diamond-cubic Ge, substitutional Al atom paired with a substitutional As atom (Al_Ge–As_Ge), at the measured lattice, charge 0, C3v symmetry | HSE06 | ⟨d(Al–Ge)⟩ (defect Al, 3 neighbors, 64-site cell, 1 k-point) 2.444 Å